Calculated properties

r2SCAN gives the vacancy-Ba pair (V(O)–Ba(Hf)) in monoclinic hafnium dioxide (-2 charge state, on the oxygen site with 3 hafnium neighbors between 2.04 and 2.14 Å) (remark: the vacancy's electrons may be shared out unevenly) a net atomic charge from Bader analysis for one O atom 2.5 Å from the center of the defect of -1.29 e, a net atomic charge from Bader analysis for one Hf atom 2.6 Å from the center of the defect of 2.20 e, an average Bader charge of 2 O atoms 2.7 Å from the defect center of -1.31 e, a net atomic charge from Bader analysis for one Hf atom 2.7 Å from the center of the defect of 2.02 e, an average Bader charge of 2 O atoms 2.8 Å from the defect center of -1.33 e and a net atomic charge from Bader analysis for one O atom 2.9 Å from the center of the defect of -1.33 e.